Simulation summary

crystal, space group, case, functional, remark, result
monoclinic Ge2SnSSe2, "C2, No. 5", -, PET-OMAD-S (machine-learned potential), -, atomic volume 22.6 Å³/atom
rhombohedral ordered Mg0.4Zn0.6S0.2Se0.8, "R3m, No. 160", "(10-10) biaxial strain, ε = +3%", r2SCAN, -, theoretical minimum direct band gap 1.845 eV
CrSn2O6, P42/mnm, "-2.4% uniaxial strain along [110], other dimensions held", r2SCAN, -, optical absorption threshold at 10 per micron 1.607 eV; R(589 nm) 14.89 %; n at 589 nm 2.084; extinction coefficient κ (λ = 589 nm) 0.533; n at 193 nm 1.935; extinction coefficient κ (λ = 193 nm) 1.060
WSi, P4/nmm, -, r2SCAN, -, lattice parameter a 3.170 angstrom; lattice constant c 5.581 angstrom; ρ 12.55 g/cm3; ⟨dNN⟩ 2.568 angstrom
cubic TiRhCu4, "F-43m, No. 216", -, RPA@r2SCAN, -, E_f -0.16 eV/atom
3R-ScCuO2, -, -, TASK, -, electron effective mass 0.73 m0
CoPt2Ni3Si6, P4mm, "+1% uniaxial strain along [110], other dimensions held", PBEsol, -, R(589 nm) 50.45 %; n at 589 nm 3.532; extinction coefficient κ (λ = 589 nm) 2.824; n at 193 nm 1.843; extinction coefficient κ (λ = 193 nm) 2.514
CaAuHg3, I4mm, -, vdW-DF3-opt2, -, density of states within about 0.2 eV of the Fermi energy 0.433 states/eV per atom
monoclinic KBiSTe, "Cm, No. 8", -, HSE06, -, ρ 5.038 g/cm3; ⟨dNN⟩ 2.873 angstrom; lattice parameter a 15.86 angstrom; unit-cell edge length b 8.787 angstrom; lattice constant c 9.410 angstrom; angle between the a and c axes of the conventional cell 124.9 deg
tetragonal Sc3Rh2Pt, "P4/mmm, No. 123", "(001) biaxial strain, ε = -1%", HSE06, "doubtful: the k-mesh, or the interpolation on it, may be too coarse", atomic volume 16.7 Å³/atom
triclinic V2WO8, "P1, No. 1", "Cm ordering, 50% unlike pairs", PBEsol, -, energy relative to the Cm ordering with 20% unlike pairs 28.77 meV/atom
monoclinic Mo6C5, "C2/m, No. 12", at the lattice parameters of Nb6C5, r2SCAN, -, density of states within about 0.4 eV of the Fermi energy 0.593 states/eV per atom
trigonal Sr3NiAs2O9, "P-3m1, No. 164", -, MACE-MPA-0 (machine-learned potential), without LO-TO splitting, ω_max(Γ) 763 cm⁻¹
orthorhombic Pt7LiCu4, "Pmm2, No. 25", at the lattice parameters of Ni7LiCu4, HSE06, -, density of states within about 0.4 eV of the Fermi energy 0.337 states/eV per atom
monoclinic Hf3Si3N8, "C2, No. 5", "(001) biaxial strain, ε = +0.5%", r2SCAN, -, largest Si–ligand distance in the first coordination shell 1.859 angstrom
orthorhombic ordered MoS0.5Se1.5, "Pmm2, No. 25", -, GFN1-xTB (tight binding), doubtful: it relaxed to a cell whose proportions differ from the given one's by over 8%, atomic volume 19.6 Å³/atom
monoclinic IrPbTe4, "P2/m, No. 10", -, OFR2, doubtful: it includes the strain energy of another functional's geometry, E_f -0.22 eV/atom
tetragonal NbRu4Ge3, "I4/mmm, No. 139", -, PBEsol, -, theoretical band gap Eg 0.00 eV
monoclinic Ag3Cu5, "P2/m, No. 10", "(001) biaxial strain, ε = +1.5%", r2SCAN, -, atomic volume 13.9 Å³/atom
RaAs2O6, P-31m, "+2.4% uniaxial strain along [1-100], other dimensions held", r2SCAN, -, electron effective mass 0.41 m0
hexagonal Ba3V2O3S4, "P6_3, No. 173", -, HSEsol, -, net magnetic moment μ 0.17 μ_B/atom
HgZn3STe3, R3m, +1.5% biaxial strain in the (0001) plane, r2SCAN, -, strain energy per atom 3.418 meV/atom; mean in-plane stress σ∥ (positive = tensile) 1.337 GPa
Y2MnPt4As3, P-4m2, on the lattice of Y2MnNi4As3, r2SCAN, -, theoretical band gap Eg 0.00 eV
CuAuInAlTe4, I-4, -1.6% biaxial strain in the (110) plane, HISS, -, theoretical band gap Eg 1.11 eV
trigonal MnPdPtO6, "P-31m, No. 162", -, HSE06, not the ground state, theoretical band gap Eg 2.28 eV
CsAcSe2, P63/mmc, -, HSEsol, -, atomic volume 37.4 Å³/atom
monoclinic CoI3, "C2/m, No. 12", uniaxial [010] strain of -0.8%, SCAN0, -, theoretical minimum direct band gap 2.588 eV
orthorhombic CuSnZn2O4, "Pmm2, No. 25", -, HSE06, -, net magnetic moment μ 0.12 μ_B/atom
V3Co, Pm-3n, -3% uniaxial strain along [001], PET-OMAD-S (machine-learned potential), -, strain energy per atom 10.75 meV/atom; uniaxial stress (tension positive) -9.719 GPa
HfZrGe2O8, P-42m, -, PBEsol, doubtful, directionally averaged hole effective mass (harmonic mean) 1.547 m0
rhombohedral Mg3Cd4Se7, "R3m, No. 160", -, r2SCAN, -, theoretical minimum direct band gap 1.458 eV
monoclinic ordered Sc0.5Al0.5N, "C2/m, No. 12", -, PBEsol, -, wavenumber of the lowest-lying optical phonon at the Brillouin zone centre (negative if imaginary) 212.7 cm⁻¹; average high-frequency dielectric constant 8.160; directionally averaged long-wavelength refractive index 2.857